First-principles data

According to GGA-PBEsol, a Sc2AsTe(11-20) slab (space group #194) (7.8 Å film) has a surface energy of 1.17 J/m2. According to GGA-PBEsol, the (10-10) surface of ZrCoC (space group P-62m) (10.3 Å film) has a surface energy of 2.54 J/m2. According to GGA-PBEsol, a SnCdK2S4(100) slab (space group #121) (15.4 Å film) has a surface energy of 0.23 J/m2. According to GGA-PBEsol, an ordered Mg0.5Zn0.5Se(100) slab (space group #31) (8.2 Å film) has a surface energy of 0.44 J/m2. According to PET-MAD-S 1.6 (machine-learned potential), an Au2PtMg3(110) slab (space group #123) (4.5 Å film) has a surface energy of 1.06 J/m2. According to r2SCAN+D3(BJ), a SrHOBr(010) slab (space group #12) (8.5 Å film) has a surface energy of 0.53 J/m2. At the r2SCAN+rVV10 level, the (110) surface of AgAuPdSn (space group F-43m) (4.6 Å film) (remark: doubtful: the cells may differ in a second way, such as a distortion that only some of them made, so their differences needn't come from the stated change) shows a surface energy of 1.03 J/m2. At the HISS level, a Zn2HfSc(110) slab (space group #225) (9.3 Å film) (remark: doubtful: it includes the strain energy of another functional's geometry) shows a surface energy of 1.71 J/m2. At the GGA-PBEsol level, an InMg2NaSe4(100) slab (space group #121) (9.4 Å film) shows a surface energy of 0.59 J/m2. According to HISS, a Cd2MgSSe2(010) slab (space group #36) (10.9 Å film) (remark: doubtful: it includes the strain energy of another functional's geometry) has a surface energy of 0.42 J/m2. At the HSE06 level, a Cr2CoSe4(001) slab (space group #12) (16.3 Å film) (remark: doubtful: it includes the strain energy of another functional's geometry) shows a surface energy of 1.27 J/m2. According to HSE06, a Ti5NbC6(010) slab (space group #12) (9.2 Å film) (remark: doubtful: it includes the strain energy of another functional's geometry) has a surface energy of 3.94 J/m2. At the PET-OMAD-S (machine-learned potential) level, a PtZr2Mg(110) slab (space group #99) (4.7 Å film) shows a surface energy of 1.35 J/m2. According to PET-OMat-S (machine-learned potential), a Ru2GdB2(010) slab (space group #70) (6.7 Å film) has a surface energy of 2.34 J/m2. At the MACE-MPA-0 (machine-learned potential) level, a NiLaGe(100) slab (space group #129) (8.4 Å film) shows a surface energy of 0.88 J/m2. At the GGA-PBEsol level, a Zn3SSe2(100) slab (space group #119) (5.9 Å film) shows a surface energy of 0.47 J/m2.